First-principles data

According to PBEsol, Nb8As5P2Se in P1 (far pair) (remark: doubtful: it includes the strain energy of another functional's geometry) has a pairwise interaction energy ΔE_int (positive = repulsive) of 0.052 eV.

According to PET-OMAD-S (machine-learned potential), Nb2W2Al11Zn in Cm (close pair) has a pairwise interaction energy ΔE_int (positive = repulsive) of 0.144 eV.

According to PBEsol, Y₇TiN₈ in Cm (far pair) (remark: doubtful) has a pairwise interaction energy ΔE_int (positive = repulsive) of 0.060 eV.

According to r2SCAN, B11SiAs2 in C2/m (close pair) (remark: doubtful: the cell, or its vacuum, may be too small for this result) has a pairwise interaction energy ΔE_int (positive = repulsive) of 0.734 eV.

According to PBEsol, ordered LiI₀.₈₇₅Br₀.₁₂₅ in Fmmm (close pair) has a pairwise interaction energy ΔE_int (positive = repulsive) of -0.019 eV.

According to LDA, Hf₉Si₉C₁₆P₂ in Cm (middle pair) (remark: doubtful: it includes the strain energy of another functional's geometry) has a pairwise interaction energy ΔE_int (positive = repulsive) of 2.190 eV.

According to r²SCAN+D3(BJ), In2Ga9GeAs12 in P3m1 (middle pair) (remark: doubtful: it includes the strain energy of another functional's geometry) has a pairwise interaction energy ΔE_int (positive = repulsive) of 0.015 eV.

According to SevenNet-l3i5 (machine-learned potential), Cd9TeSe8 in Cm (close pair) has a pairwise interaction energy ΔE_int (positive = repulsive) of 0.003 eV.

At the MS2 level, Pd₅AuAl₉ in C2/m (close pair) (remark: doubtful: it includes the strain energy of another functional's geometry) shows a pairwise interaction energy ΔE_int (positive = repulsive) of 0.103 eV.

According to PET-OMAD-S+D3(BJ) (machine-learned potential), GaAl₆SiAs₈ in Pmm2 (far pair) has a pairwise interaction energy ΔE_int (positive = repulsive) of 0.484 eV.

According to LDA, AlSi₅Ge₆ in Cm (far pair) has a pairwise interaction energy ΔE_int (positive = repulsive) of 0.223 eV.

According to rVV10, GeAs₅Te₉ in Cm (far pair) has a pairwise interaction energy ΔE_int (positive = repulsive) of -0.072 eV.

At the optB88-vdW level, Al6InGeP6As2 in P1 (far pair) (remark: doubtful: it includes the strain energy of another functional's geometry) shows a pairwise interaction energy ΔE_int (positive = repulsive) of -0.064 eV.

At the PBEsol level, Ge₁₁AsSi₄ in Cm (middle pair) (remark: doubtful) shows a pairwise interaction energy ΔE_int (positive = repulsive) of 0.032 eV.

At the r2SCAN level, Na4Li2MnBrCl7 in Pmm2 (close pair) (remark: doubtful: it includes the strain energy of another functional's geometry) shows a pairwise interaction energy ΔE_int (positive = repulsive) of 0.018 eV.

According to LDA, ordered In₃Te₃.₅Se₀.₅ in Pm (middle pair) (remark: doubtful: it includes the strain energy of another functional's geometry) has a pairwise interaction energy ΔE_int (positive = repulsive) of 0.017 eV.

At the PBE+D3 level, Al7SnTe2Se2S4 in P3m1 (close pair) (remark: doubtful: it includes the strain energy of another functional's geometry) shows a pairwise interaction energy ΔE_int (positive = repulsive) of 0.375 eV.

At the PBE+D3(BJ) level, Ga₅AlSiAs₅ in R3 (middle pair) (remark: doubtful: it includes the strain energy of another functional's geometry) shows a pairwise interaction energy ΔE_int (positive = repulsive) of -0.063 eV.

At the r²SCAN+D4 level, Ga₁₂SbTe₈Se₃ in Cm (close pair) (remark: doubtful: it includes the strain energy of another functional's geometry) shows a pairwise interaction energy ΔE_int (positive = repulsive) of -0.159 eV.

At the PW91 level, Y₂Sc₂Si₂O₉F in P1 (close pair) (remark: doubtful: it includes the strain energy of another functional's geometry) shows a pairwise interaction energy ΔE_int (positive = repulsive) of -2.017 eV.

At the SevenNet-l3i5 (machine-learned potential) level, Zr₄Nb₂CN₅ in P3m1 (far pair) shows a pairwise interaction energy ΔE_int (positive = repulsive) of -0.792 eV.

According to PBE, Sb₂Se₂₅ in C2 (far pair) (remark: doubtful: it includes the strain energy of another functional's geometry) has a pairwise interaction energy ΔE_int (positive = repulsive) of -0.115 eV.

At the MACE-MPA-0 (machine-learned potential) level, Si7Sb in R3m (close pair) shows a pairwise interaction energy ΔE_int (positive = repulsive) of 0.154 eV.

According to GFN1-xTB (tight binding), GaSn₇Ge₈ in Cm (close pair) has a pairwise interaction energy ΔE_int (positive = repulsive) of 0.340 eV.

At the LDA level, In₈O₁₁N in P1 (far pair) (remark: doubtful: the cells may differ in a second way, such as a distortion that only some of them made, so their differences needn't come from the stated change) shows a pairwise interaction energy ΔE_int (positive = repulsive) of 0.057 eV.

At the PBEsol+D3 level, Si₆CN₇ in Pm (middle pair) (remark: doubtful: it includes the strain energy of another functional's geometry) shows a pairwise interaction energy ΔE_int (positive = repulsive) of 0.007 eV.

At the r2SCAN level, Na5MgAg2O4 in C2 (far pair) (remark: doubtful: it includes the strain energy of another functional's geometry) shows a pairwise interaction energy ΔE_int (positive = repulsive) of -0.152 eV.

According to PBE, Mg₃Ni₁₈Pt₂B₆ in Immm (close pair) (remark: doubtful: it includes the strain energy of another functional's geometry) has a pairwise interaction energy ΔE_int (positive = repulsive) of 0.227 eV.

According to PBEsol, Y4Sc2In2SN7 in I4mm (middle pair) (remark: doubtful) has a pairwise interaction energy ΔE_int (positive = repulsive) of 1.002 eV.

At the LDA level, Y6Sc6In3Si2N13 in P1 (far pair) (remark: doubtful: it includes the strain energy of another functional's geometry) shows a pairwise interaction energy ΔE_int (positive = repulsive) of -0.779 eV.

According to PBEsol, Zn9Te8Cl in R3m (far pair) (remark: doubtful) has a pairwise interaction energy ΔE_int (positive = repulsive) of 0.131 eV.

According to LDA, MgCdZn₄O₅Cl in P1 (close pair) (remark: doubtful: it includes the strain energy of another functional's geometry) has a pairwise interaction energy ΔE_int (positive = repulsive) of 0.748 eV.